## low-density amorphous InGaZnO4 (4.75 g/cm³), Ga atom (neighbours O at 1.82, 1.82, 1.84 and 1.85 Å; nearest metal In at 2.79 Å), quenched, defect-free, sample ID 2
HSE06 ΔSCF on r²SCAN geometries results
remark: not checked against measurements; a learned potential made the glass
core-level Ga 2p binding-energy shift (relative to its element's mean in the defect-free film): -0.53 eV

## Cu2O(100) with bridging OH at an areal density of 5.6/nm², standing in for copper's native oxide, reaction Ru(EtCp)2 → C14H17Ru* + H* (by C-H scission, and then H2O leaves to the gas; Ru(EtCp)2 = bis(ethylcyclopentadienyl)ruthenium) at a full inhibitor layer of (dimethylamino)trimethylsilane (bound by SiMe3(NMe2) + H* → SiC3H9* + C2H7N; 2.8 per nm²), 1.43 nm² of surface per supercell
optB88-vdW//r²SCAN+rVV10 results
remark: not checked against measurements; a higher saddle may lie on the way; a surface atom is drawn up, over an unknown barrier; an unconfirmed saddle
transition-state energy (relative to the separated reactants): 2.16 eV
activation barrier (from the adsorbed state): 3.07 eV
shift of the transition-state energy by the inhibitor (inhibited less uninhibited surface, each at its best site): 1.68 eV

## amorphous SiO2 with 4.1 OH per nm², reaction O-H* + RuCp2 → O-Ru(C5H5)* + CpH (RuCp2 = bis(cyclopentadienyl)ruthenium) at a full inhibitor layer of bis(dimethylamino)dimethylsilane (bound by SiMe2(NMe2)2 + H* → SiC4H12N* + C2H7N; 2.1 per nm²), 1.45 nm² cell
r²SCAN+rVV10 results
remark: not checked against measurements; one patch of a glass that a learned potential made; the slab has a lower form
reaction energy (from the separated reactants to the adsorbed products): 1.06 eV

## amorphous In-Ga-Zn oxide (In:Ga:Zn = 2:3:1), Ga atom (bonded to 4 O at 1.80 to 1.90 Å) (the higher in coupling of 2 such), defect-free, quenched sample 1
HSE06 on r²SCAN geometries results
remark: such values missed their lab check; a learned potential made the glass
quadrupole coupling C_Q of ⁷¹Ga: -18.3 MHz

## C in Fd-3m, interstitial Cr, in the growth that favours it most, with chemical potentials relative to the elements of -0.08 eV for Cr
r²SCAN with HSE06 band edges results
remark: a lower state may be missing; an unsure finite-size correction; not checked against measurements
formation energy with Fermi level at valence band top (charge +2): 13.56 eV

## amorphous InGaO_x (In/Ga = 1/5), O atom (neighbours Ga at 1.83 Å (which has 3 O), Ga at 1.84 Å (4 O), In at 2.16 Å (5 O); 3.55 Å from the defect) at an O vacancy holding one H (charge 0; as H on metal; the missing O was bonded to 3 Ga; nearest metals Ga at 1.8 Å, Ga at 2.0 Å, Ga at 2.7 Å, Ga at 3.1 Å and Ga at 3.4 Å)
LAK on r²SCAN geometries results
remark: not checked against measurements; a learned potential made the glass; this form is never the stable one in HSE06
isotropic ¹⁷O hyperfine coupling: -87.0 MHz
principal ¹⁷O hyperfine value (smallest in size): -75.0 MHz
principal ¹⁷O hyperfine value (middle in size): -75.0 MHz
principal ¹⁷O hyperfine value (largest in size): -112 MHz

## P21/c-phase HfO2 with an uncompensated oxygen-vacancy concentration of 1.56% of oxygen sites, clamping: polar-phase (111) plane at -2% biaxial strain, orientation: lowest in energy for this phase, cell: Hf32O63
r²SCAN results
remark: not checked against measurements; the monoclinic phase is strongly distorted
shortest edge of the pseudocubic cell: 5.025 Å
middle edge of the pseudocubic cell: 5.157 Å
longest edge of the pseudocubic cell: 5.350 Å

## CN-covered Si-terminated ZrSi2(021) (c < a < b setting), slab area 0.92 × 10⁻¹⁴ cm² per cell
rev-vdW-DF2 results
remark: lies above a mixture of thinner and denser layers in rev-vdW-DF2
work function (4.4 per nm²): 5.49 eV
mean Bader charge per adsorbate (4.4 per nm²): -1.29 e
work function (6.6 per nm²): 5.69 eV
mean Bader charge per adsorbate (6.6 per nm²): -1.16 e

## P(OMe)3 adsorbed on bare Cu(111), intact molecule, surface coverage 1.14 nm^-2
rev-vdW-DF2 results
shortest bond from adsorbate P to surface Cu: 2.22 Å

## gas-phase ligand exchange between Al(CH3)2Cl and AlH3 to form AlH(CH3)2 and AlH2Cl
ωB97M-V//ωB97X-D3(BJ) results
remark: not checked against measurements
reaction enthalpy at 298 K: 9.4 kJ/mol
Gibbs energy of reaction at 100 °C and 1 bar: 4.2 kJ/mol
Gibbs energy of reaction at 200 °C and 1 bar: 2.7 kJ/mol
Gibbs energy of reaction at 300 °C and 1 bar: 1.3 kJ/mol
Gibbs energy of reaction at 400 °C and 1 bar: -0.2 kJ/mol

## hydrogenated amorphous silicon, with 10% H (modelled as H12Si108), one NH3 molecule, at one cell's bottleneck, centred 1.01 Å from the nearest atom of the undisturbed glass, closest contact N to Si 1.89 Å, at the transition state
r²SCAN+rVV10 results
remark: a learned potential made the glass; bonds of the glass change; for the intact gas, which may also react with the glass; the gas only turns or shifts at the saddle; the barrier is only a lower bound for its path; a lower path may be missing; the top is approximate, as no saddle converged
harmonic wavenumber of the guest with the glass held still (highest mode): 3360 cm-1
harmonic wavenumber of the guest with the glass held still (2nd highest mode): 3270 cm-1
harmonic wavenumber of the guest with the glass held still (3rd highest mode): 3030 cm-1
harmonic wavenumber of the guest with the glass held still (4th highest mode): 1550 cm-1
harmonic wavenumber of the guest with the glass held still (5th highest mode): 1520 cm-1
harmonic wavenumber of the guest with the glass held still (6th highest mode): 1320 cm-1

## zincblende GaAs in F-43m, I-for-As substitution (IAs), +2 charge state, 1 × 10²⁰ defects per cm³, excluding phonon scattering by free carriers
r²SCAN + T-matrix and Boltzmann transport results
remark: this method missed its lab check on dopants that give free carriers; the defect's scattering is probably a little low
lattice thermal conductivity at 300 K (with only the defect's force-constant change): 26.3 W/(m K)

## Ir in Fm-3m, substitutional Rh on the Ir site at the (111) intrinsic stacking fault
PBEsol on r²SCAN geometries results
remark: not checked against measurements
segregation energy (on the site nearest the fault plane, negative if bound): -0.048 eV

## hydroxylated (-111) surface of monoclinic HfO2 with 2.3 terminal and 2.3 bridging OH groups per nm², surface O atom (bonded to 3 Hf, and to Hf of the adsorbate; 1.2 Å below the adsorbate-free surface's top heavy atom) beside the adsorbed product of the step O-Hf(NMe2)3* + O3 → O-Hf(NMe2)2(NMeCH2-OOOH)* (earlier: Hf(NMe2)4 binds at O-H and loses NMe2 as HNMe2), θ = 0.76 nm⁻²
PBEsol ΔSCF on r²SCAN+rVV10 geometries results
remark: its lab check passed, but had no case like this; the product may have lower forms
core-level O 1s binding energy (from the vacuum level of the adsorbate-free surface, calibrated to one measured line): 535.13 eV
core-level O 1s binding-energy shift (relative to the substrate's own line): -0.22 eV

## the aqueous cleavage of the Si-O bond of Si(NH2)3-OSiH3 (a cluster model of silicon oxynitride) by HF2⁻, 3 further explicit waters, etchant at 1 mol/L, associative path
ωB97M-V/SMD//B3LYP-D4 results
remark: this method missed its lab check; probably overstates the barrier, as another protonated group would leave first
gas-phase electronic part of the Gibbs energy barrier at 25 °C: 29.6 kJ/mol
continuum solvation part of the Gibbs energy barrier at 25 °C: 52.2 kJ/mol
zero-point part of the Gibbs energy barrier at 25 °C: -5.9 kJ/mol
thermal enthalpy part of the Gibbs energy barrier at 25 °C: -4.8 kJ/mol
entropic (-TΔS) part of the Gibbs energy barrier at 25 °C: 11.8 kJ/mol

## TiB2 in P6/mmm, interstitial O diffusion, at the top of the highest barrier on the 3D diffusion pathway, 2 B neighboring O
r²SCAN results
Bader charge of O: -1.76 e
Bader volume of O: 8.3 Å³

## ordered Hf0.5Zr0.5O2 in Pc, Al–vacancy complex (AlZr–VO), ordered alloy, ground-state structure in each charge state
DD-r²SCAN results
remark: not checked against measurements
lowest principal value of the elastic dipole (positive if it expands the crystal) (charge -1, Fermi level at the valence band top): -15.6 eV
middle principal value of the elastic dipole (positive if it expands the crystal) (charge -1, Fermi level at the valence band top): -11.9 eV
highest principal value of the elastic dipole (positive if it expands the crystal) (charge -1, Fermi level at the valence band top): 0.1 eV

## hydroxylated m-ZrO2(-111) slab carrying 4.5 bridging OH per nm², reaction O-H* + RuCpEt(CO)2 → O-RuEt(CO)2* + CpH (RuCpEt(CO)2 = dicarbonyl(cyclopentadienyl)(ethyl)ruthenium), 1.33 nm² of surface per supercell
HSE06-D3(BJ)//r²SCAN+rVV10 results
remark: not checked against measurements
reaction energy (from the separated reactants to the adsorbed products): 0.10 eV
reaction energy (from the separated reactants to the separated products): 1.11 eV
reaction energy (from the separated reactants to the separated products, with the surface annealed): 0.50 eV
desorption energy of the gaseous product: 1.01 eV

## gas-phase dissociative ionization e⁻ + AlMeBr2 → AlMeBr + Br⁺ + 2 e⁻
r²SCAN-D4//ωB97X-D3(BJ) results
remark: not checked against measurements
thermochemical threshold energy at 0 K: 16.13 eV

## uncovered (0001) face of ruthenium, surface Ru atom (bonded to 9 Ru, and to Cl of the adsorbate; level with the adsorbate-free surface's top heavy atom; one of 9 alike) beside the adsorbed product of the step MoCl5 → MoCl4* + Cl*, θ = 0.99 nm⁻²
r²SCAN+rVV10 results
remark: the product may have lower forms
shortest bond length Ru-Ru: 2.56 Å
longest bond length Ru-Ru: 2.72 Å
bond length Ru-Cl (to the adsorbate): 2.49 Å

## NH3-assisted hydrolysis of the Ta–O bond in the Ta2O5 cluster model TaO(OH)2-OTaO(OH)2 in aqueous solution, 3 extra explicit H2O, [etchant] = 1 M, hydrolysis pathway
PBE0-D3(BJ)/SMD//B3LYP-D4 results
remark: this method missed its lab check; in ωB97M-V/SMD it lies below a neighboring minimum, so is no barrier from that side; includes the metal's uptake of water; the metal may hold too few waters; forms with a further bridge, which can be much lower, were left out
Gibbs energy of the transition state relative to the separated reactants (Ta-O breaks, 25 °C): -21.4 kJ/mol

## ZrSiO4 in I41/amd, vacancy of Zr, charge +1, spin 1/2, about C1 symmetry, nucleus: O with 1 Si at 1.70 Å and 1 Zr at 2.38 Å, with the most spin
HSE results
remark: the state is in doubt
principal ¹⁷O hyperfine value (smallest in size): 88.6 MHz
principal ¹⁷O hyperfine value (middle in size): 92.2 MHz
principal ¹⁷O hyperfine value (largest in size): -303 MHz
core-polarization part of the isotropic ¹⁷O hyperfine coupling: 110 MHz

## layered hexagonal Al0.75Sc0.25N doped with 16.7 cat% Y, held flat, ε_xx = ε_yy = -3% referred to the wurtzite phase's (0001) plane, one SQS realization, Al28Sc12Y8N48
r²SCAN+rVV10 results
mean Bader charge of Al: 2.50 e
mean Bader charge of Y: 1.93 e
mean Bader charge of Sc: 1.84 e
mean Bader charge of N: -2.24 e

## single Cl dopant replacing a host atom 2.2 Å under the W(110) surface
rev-vdW-DF2 results
remark: this method missed its lab check on pure metals
substitution energy (Cl taken from gaseous HCl minus ½ H2, W returned to solid W): 4.50 eV
segregation energy (from the like site 4.4 Å deep, negative if this site is favored): -0.21 eV